Pd2As on β-Ga2O3(-201)
functional: r²SCAN
γ_int: 1.60 J m-2

zinc oxide (0001̄) with a MoIr₃ overlayer
functional: r²SCAN
γ_int: 2.32 J m-2